Computed values

When the Ge_Al-Si_Al associate in alpha-Al2O3 (charge -1, spin 1/2, about C3 symmetry, nucleus: Al with 6 O at 1.87 to 2.07 Å, 2.87 Å from the atom with the most spin) is calculated with r²SCAN on HSE06 geometries (remark: this charge is never the stable one; the isotropic part lacks core polarization), the ²⁷Al Fermi contact coupling A_iso is 42.2 MHz and the ²⁷Al dipolar hyperfine coupling b (A∥ = a_iso + 2b) is 5.64 MHz.
When the Ca_Al-Zr_Al associate in wurtzite AlN in P63mc (charge +1, spin 1/2, about C1 symmetry, nucleus: Al with 4 N at 1.85 to 1.90 Å, 1.9 Å from the atom with the most spin, the higher in isotropic coupling's size of 2 such) is calculated with PBEsol on HSE06 geometries (remark: the isotropic part lacks core polarization), the ²⁷Al Fermi contact coupling A_iso is -20.0 MHz and the ²⁷Al dipolar hyperfine coupling b (A∥ = a_iso + 2b) is 0.44 MHz.